DFT results

When a surface Ta atom (bonded to 5 N, and to Si of the adsorbate; 0.6 Å below the adsorbate-free surface's top heavy atom) beside intact adsorbed Si2Cl6 on bare cubic TaN(100), distorted (coverage 0.65 per nm²) is calculated with PBEsol ΔSCF on r²SCAN+rVV10 geometries (remark: its lab check passed, but had no case like this; the thin slab distorts; the surface is metastable, as it has a lower form; partly dissociated, with a bond stretched by over 18%; the slab is probably too thin, so it may be 0.4 eV off), the XPS chemical shift of Ta 4f7/2 from the substrate component is -0.30 eV.
When a Ta atom (in C8H24N4Ta; bonded to 4 N, and to 2 Ir of the surface) of the adsorbed product of the step Ta(NMe2)5 → Ta(NMe2)4* + NMe2* on bare Ir(111) (coverage 0.98 per nm²) is calculated with RPBE ΔSCF on r²SCAN+rVV10 geometries (remark: not checked against measurements; the product may have lower forms; less sure for a transition metal in a compound), the core-level Ta 4f7/2 binding-energy shift (relative to Ta bonded to 5 N in gaseous Ta(NMe2)5, after adding the adsorbate-free surface's work function) is 0.28 eV.
We ran RPBE ΔSCF on r²SCAN+rVV10 geometries on a Ta atom (bonded to 5 Cl, and to 4 Al of the surface) of intact adsorbed TaCl5 on bare Al(111) (coverage 0.91 per nm²) (remark: not checked against measurements; less sure for a transition metal in a compound) and found that its shift in Ta 4f7/2 core ionisation energy (binding energy plus adsorbate-free surface work function) relative to tantalum attached to 5 Cl in TaCl5 gas is -5.55 eV.
We ran r²SCAN ΔSCF on r²SCAN+rVV10 geometries on a Ta atom (in C8H24N4Ta; bonded to 4 N, and to 3 O of the surface) of the adsorbed product of the step O-H* + Ta(NMe2)5 → O-Ta(NMe2)4* + HNMe2 on hydroxylated monoclinic HfO2 (001) facet with 7.6 μ-OH groups per nm² (areal coverage of 0.95 per square nanometer) (remark: not checked against measurements; the product may have lower forms; less sure for a transition metal in a compound) and found that its Ta 4f7/2 binding-energy shift from the gas-phase Ta(NMe2)5 reference (Ta bonded to 5 N) is 1.06 eV, its initial-state part of the Ta 4f7/2 shift (relative to Ta bonded to 5 N in gaseous Ta(NMe2)5) is 2.05 eV and its final-state (screening) part of the Ta 4f7/2 shift (relative to Ta bonded to 5 N in gaseous Ta(NMe2)5) is -0.99 eV.
We ran r²SCAN ΔSCF on r²SCAN+rVV10 geometries on a Ta atom (in Cl4Ta; bonded to 4 Cl, and to Ta of the surface) of the adsorbed product of the step TaCl5 → TaCl4* + Cl* on clean Ta(110) (areal coverage of 0.81 per square nanometer) (remark: not checked against measurements; the product may have lower forms; less sure for a transition metal in a compound) and found that its shift in Ta 4f7/2 core ionisation energy (binding energy plus adsorbate-free surface work function) relative to tantalum attached to 5 Cl in TaCl5 gas is -5.77 eV, its tantalum 4f7/2 chemical shift (initial-state part, relative to tantalum bonded to 5 Cl in TaCl5 vapour, after adding the work function of the surface without adsorbates) is -2.38 eV and its final-state (FS) term of the Ta 4f7/2 CLS (ref. Ta bound to 5 Cl in TaCl5 gas, adsorbate-free surface WF added) is -3.39 eV.
When a Ta atom (bonded to 5 F, and to Mo of the surface) of intact adsorbed TaF5 on clean Mo(110) (areal coverage of 0.89 per square nanometer) is calculated with r²SCAN ΔSCF on r²SCAN+rVV10 geometries (remark: not checked against measurements; partly dissociated, with a bond stretched by over 18%; less sure for a transition metal in a compound), the shift in Ta 4f7/2 core ionisation energy (binding energy plus adsorbate-free surface work function) relative to tantalum attached to 5 F in TaF5 gas is -6.50 eV, the tantalum 4f7/2 chemical shift (initial-state part, relative to tantalum bonded to 5 F in TaF5 vapour, after adding the work function of the surface without adsorbates) is -1.97 eV and the final-state (FS) term of the Ta 4f7/2 CLS (ref. Ta bound to 5 F in TaF5 gas, adsorbate-free surface WF added) is -4.53 eV.
When a Ta atom (in C6H19N3OTa; bonded to 3 N and O, and to 2 O of the surface) of the adsorbed product of the step O-Ta(NMe2)4* + H2O → O-Ta(NMe2)3(OH)* + HNMe2 (earlier: Ta(NMe2)5 binds at O-H and loses NMe2 as HNMe2) on non-crystalline Ta2O5 carrying 4.7 OH per nm² of surface (areal coverage of 0.79 per square nanometer) is calculated with HSE06 ΔSCF on r²SCAN+rVV10 geometries (remark: its lab check passed, but had no case like this; one small patch, and a learned potential made the glass; the surface is metastable, as it has a lower form; the product may have lower forms; less sure for a transition metal in a compound), the XPS chemical shift of Ta 4f7/2 from the substrate component is -1.37 eV.
When a Ta atom (in a molecule with no bond to the surface; bonded to 5 N) of intact adsorbed Ta(NMe2)5 on hydroxylated α-cristobalite SiO2(101) (single silanols, 4.9 OH/nm²) (areal coverage of 0.61 per square nanometer) is calculated with HSE06 ΔSCF on r²SCAN+rVV10 geometries (remark: not checked against measurements; at best metastable, as a reacted form is lower; less sure for a transition metal in a compound), the Ta 4f7/2 binding-energy shift from the gas-phase Ta(NMe2)5 reference (Ta bonded to 5 N) is 0.05 eV.